First-principles data

## NH3-covered Al/Sc-terminated Al3Sc(111), slab cell with a surface area of 1.16 nm²
rev-vdW-DF2 results
remark: at best metastable in rev-vdW-DF2; a forced packing, past saturation
work function Φ at 6.0 nm⁻²: 2.31 eV
Bader net charge per adsorbed species (mean) at 6.0/nm²: -0.17 e

## SiO2 on (110)-oriented Si, Si dangling bond (backed by three Si, a centre of the Pb family) with added H near the interface, at a depth of 0.8 Å in the Si from interface 2
HISS results
remark: one site in one model; a lower structure may be missing; the same calculation in HSE06 missed its lab check
energy required to remove the H atom to a free neutral atom at fixed defect charge 0: 3.42 eV
binding energy E_b with respect to a free H atom (E_F at the Si VBM, E_b > 0 if bound): 3.18 eV
BE relative to gas-phase atomic H (E_F = (E_C + E_V)/2 of Si, positive = favorable binding): 3.42 eV
binding energy relative to an isolated H atom with the Fermi level at the Si conduction band minimum (positive = bound): 3.42 eV

## Sn:HfO2 in the antipolar Pbca phase, 18.8 cation% Sn, 0 GPa, Hf26Sn6O64 quasirandom supercell, single configuration
HSE06 on r2SCAN+rVV10 geometries results
remark: not checked against measurements
energy above the polar orthorhombic phase (Pca2_1): -2.8 meV per formula unit

## niobium nitride (NbN) in Fm-3m, No. 225, (111)[11-2] shear loading, all other σ_ij = 0
PBEsol results
remark: in r2SCAN the structure is unstable, or nearly so, even before it's strained
true (Cauchy) shear stress when sheared by 11.4%: 12.6 GPa
true (Cauchy) shear stress when sheared by 12.2%: 11.9 GPa
true (Cauchy) shear stress when sheared by 14%: 12.2 GPa

## N2H4* → NH2NH* + H* on Cp-precovered Mo(110) (1.7 Cp/nm²), slab cell with a surface area of 1.75 nm²
r2SCAN+rVV10//rev-vdW-DF2 results
remark: the same calculation in rev-vdW-DF2 missed its lab check on clean surfaces' barriers
intrinsic activation energy of the surface step, from the adsorbed reactant: 0.45 eV
reverse activation barrier from the separately adsorbed products: 1.87 eV

## the gas-phase reaction MoOF4 + Si(OH)3(Si(OH)3) → MoO(Si(OH)3)F3 + SiF(OH)3, second reactant: a molecular model of an oxygen vacancy, which is an Si-Si bond; surface modeled: silica
transition-state theory with Eckart tunneling on ωB97M-V//ωB97X-D3(BJ) (ωB97X-V for some structures) results
remark: not checked against measurements; another of the model's groups binds in the highest saddle, which may lie too low
log10 of the bimolecular rate constant in cm³/(molecule·s) at 100 °C (high-pressure limit): -25.1
log10 of the bimolecular rate constant in cm³/(molecule·s) at 200 °C (high-pressure limit): -23.3
log10 of the bimolecular rate constant in cm³/(molecule·s) at 300 °C (high-pressure limit): -22.0
log10 of the bimolecular rate constant in cm³/(molecule·s) at 400 °C (high-pressure limit): -21.1

## MoSi2 in I4/mmm, Re on Mo's site
RPBE results
remark: not checked against measurements
ΔE_f relative to the most stable Re site (Mo-rich limit set by E_f = 0 for a native defect): 0.00 eV
ΔE_f relative to the most stable Re site (Si-rich limit set by E_f = 0 for a native defect): 0.00 eV
formation energy above that of the most favorable Re site, for chemical potentials at the middle of their allowed range: 0.00 eV

## rhodium silicide (RhSi) in Pnma, No. 62, interstitial O diffusion, parallel to [010], where diffusion is fastest, H2O and H2 partial pressures of 1 bar each, dilute-solution approximation, ignoring compound formation
r2SCAN+rVV10 + harmonic transition-state theory on rescaled r2SCAN geometries and vibrations results
remark: not checked against measurements; rough, as the barrier is comparable to kT
log₁₀ of the permeability Φ (atoms m⁻¹ s⁻¹) at 100 °C: -15.3
log₁₀ of the permeability Φ (atoms m⁻¹ s⁻¹) at 400 °C: 0.4
log₁₀ of the permeability Φ (atoms m⁻¹ s⁻¹) at 800 °C: 7.9

## CaF2 in Fm-3m, interstitial H next to interstitial H, charge 0, atom: F with 4 Ca at 2.33 to 2.39 Å, 2.0 Å from the defect
HSE06 ΔSCF on r2SCAN geometries results
remark: such values missed their lab check, which had only other elements
ΔE_B(F 1s) relative to the perfect crystal: -0.02 eV

## gas-phase dissociation BMe2(SiCl3)⁺ → BMe(SiCl3)⁺ + CH3
ωB97M-V//ωB97X-D3(BJ) results
remark: not checked against measurements
ΔE_diss(0 K): 2.13 eV

## the transition state of the gas-phase abstraction Ru(cymene)(tmm) + OH → Ru(cyclo[C(C(CH3)2)CHCHC(CH3)CHCH])(tmm) + H2O, doublet path; cymene: p-cymene, tmm: trimethylenemethane
ωB97X-D3(BJ) results
breaking C–H bond length: 1.39 Å
C-H Mayer bond order (breaking bond): 0.46
d(O–H) of the forming bond: 1.26 Å
BO_Mayer(O–H) of the forming bond: 0.45

## InGaZnO4 with an amorphous structure, O atom (bonded to 2 In and 1 Ga; 2.78 Å from the defect) at an O vacancy holding two H (charge 0; as two H on metals; the missing O was bonded to 3 In and 1 Zn; nearest metals In at 2.1 Å, In at 2.3 Å, Zn at 2.3 Å, In at 2.4 Å and Zn at 2.9 Å)
LAK on r2SCAN geometries results
remark: such values missed their lab check; a learned potential made the glass; includes a lasting rearrangement of the glass
NQCC C_Q for ¹⁷O: 3.07 MHz

## a-HfO2 with a surface OH coverage of 6.7 per nm², reaction [C4H10O3Si]H* + HfCp(NMe2)3 → [C4H10O3Si]Hf(C5H5)(NMe2)2* + HNMe2 (HfCp(NMe2)3 = (cyclopentadienyl)tris(dimethylamido)hafnium) at a full inhibitor layer of butyltrihydroxysilane (bound by Si(nBu)(OH)3 + OH* → SiC4H11O3* + H2O; 4.2 per nm²), less one molecule per cell,, in-plane cell area 1.19 nm²
r2SCAN+rVV10 results
remark: an unconfirmed saddle; one patch of a glass that a learned potential made; the reference layer relaxed to a lower form
net Bader charge of the reacting O atom at the TS: -1.52 e
net Bader charge of the reacting H atom at the TS: 0.57 e
net Bader charge of the reacting Hf atom at the TS: 2.34 e
net Bader charge of the reacting N atom at the TS: -1.24 e

## ion-pair dissociation of gaseous OsS into Os⁺ and S⁻ by electron impact
CCSD(T)//ωB97X-D3(BJ) results
remark: not checked against measurements; includes a large, rough spin-orbit shift
thermodynamic energy threshold E_thr at 0 K: 10.21 eV

## In2O3(111) (bixbyite, hydroxylated, 3.4 bridging OH/nm²), band of the bend of OH bonded to three In (the lower in wavenumber of 2 such; 3 modes per cell), 1.8 nm² per periodic cell
r2SCAN+rVV10 results
remark: not checked against measurements
IR intensity per cell with the field normal to the surface: 6.1 km/mol

## PdSi(010) (MnP structure type) with a single N atom adsorbed per surface supercell, surface cell area 137 Å²
PBEsol + Boltzmann transport results
remark: the same calculation in r2SCAN missed its lab check on pure metals
surface diffuseness 1 − p (0 = fully specular): 0.739
excess resistivity × film thickness per surface, thick-film limit, mean over current directions: 17.27 μΩ cm nm
Δρ·d per surface, thick-film limit, I ∥ [100]: 14.05 μΩ cm nm
Δρ·d per surface, thick-film limit, I ∥ [001]: 20.46 μΩ cm nm
diffuse scattering cross-section per defect, σ_diff: 41.2 Å²
defect contribution to resistivity times film thickness, relative to the clean surface and normalized to 1 defect/nm²: 9.64 μΩ cm nm

## interstitial fluorine in amorphous indium gallium zinc oxide (In:Ga:Zn = 1:2:1), fluoride site at q = -1, F–Ga bond lengths 1.97 and 2.02 Å, Fermi level at the CBM, referenced to ½F2
r2SCAN results
remark: a learned potential made the glass; not checked against measurements; one site in one model
ΔE_f (charge -1): -3.45 eV

## one added water molecule (whole or as two hydroxyls) in amorphous In-Zn oxide (In:Zn = 1:5), at a site beside a void where it rests at charge 0 as two hydroxyls, with O bonded to Zn at 1.94 Å, Zn at 1.98 Å, Zn at 2.30 Å, and O bonded to Zn at 1.97 Å, Zn at 2.16 Å, Zn at 2.22 Å
HSE06 results
remark: a learned potential made the glass; not checked against measurements, and a related check on crystals missed; one site in one model
total energy of the two-hydroxyl configuration minus that of the molecular configuration: -1.09 eV

## elementary step SiH3SiH2* + * → SiH3* + SiH2* on Si-terminated TaSi2(10-12)
RPBE//rev-vdW-DF2 results
remark: only an estimate, as no saddle converged
intrinsic activation energy of the surface step, from the adsorbed reactant: 0.20 eV

## O vacancy near an interface of the HfO2/SiO2/Si(001) stack, 2.1 Å into the amorphous SiO2 from interface 2, the first interface of SiO2 with HfO2, at a site bonded to 2 Si
r2SCAN results
remark: one site in one model; shallow levels aren't counted
charge state stable for all Fermi levels in the Si band gap: 0.00 e

## the reaction Mo((CH3)3CN)2(N(CH3)2)2* → Mo((CH3)3CN)(N(CH3)2)2* + (CH3)3CN* on Si-terminated Mo3Si(110)
r2SCAN+rVV10//rev-vdW-DF2 results
remark: the same calculation in rev-vdW-DF2 missed its lab check; the barrier may be far too high, as the path may not begin at the reactant's lowest pose
intrinsic activation energy of the surface step, from the adsorbed reactant: 1.33 eV
energy of the activated complex relative to the reactant in the gas phase: -2.05 eV

## amorphous In-Ga-Zn oxide (In:Ga:Zn = 2:1:1), In atom (bonded to 6 O; 2.56 Å from the defect) at an O vacancy (charge +2; the missing O was bonded to 3 In and 1 Zn; nearest metals In at 2.2 Å, In at 2.6 Å, Zn at 2.7 Å, In at 2.7 Å and In at 3.3 Å)
LAK on r2SCAN geometries results
remark: such values missed their lab check, which had only other elements; a learned potential made the glass; includes a lasting rearrangement of the glass
¹¹⁵In NMR quadrupolar coupling parameter C_Q: 254 MHz

## amorphous Ga-Zn oxide (Ga:Zn = 1:5), O atom (neighbours Ga at 1.87 Å (which has 3 O), Zn at 2.00 Å (4 O), Zn at 2.04 Å (4 O), Zn at 2.36 Å (4 O); 2.7 Å from the defect) at an O vacancy holding one H (charge 0; as H on metal; the missing O was bonded to 1 Ga and 2 Zn; nearest metals Zn at 1.8 Å, Zn at 2.1 Å, Zn at 2.7 Å, Zn at 2.8 Å and Ga at 2.8 Å)
r2SCAN results
remark: not checked against measurements; a learned potential made the glass; the structure isn't a minimum in HSE06; this form is never the stable one in HSE06
isotropic ¹⁷O hyperfine constant a_iso: -84.0 MHz
¹⁷O hyperfine principal value (smallest in magnitude): -61.0 MHz
oxygen-17 principal hyperfine parameter A of intermediate magnitude: -62.0 MHz
largest-magnitude principal value of the ¹⁷O hyperfine tensor: -129 MHz

## the gas-phase reaction TiMe → Ti + Me
a collision-limit estimate on CCSD(T)//PBE0-D3(BJ) results
remark: not checked against measurements; a ground state's spin is unsure; a large T1 diagnostic
upper-limit estimate of log10(k_∞ / s⁻¹) at T = 200 °C: -5.5
upper-limit estimate of log10(k_∞ / s⁻¹) at T = 300 °C: -1.8
upper-limit estimate of log10(k_∞ / s⁻¹) at T = 400 °C: 0.8